formula, space group, functional, hole eff. mass (directional harmonic avg.) [mₑ]
InSnPS6, R3, r²SCAN, 0.692
indium selenide iodide, P3m1, DFT-LDA, 0.523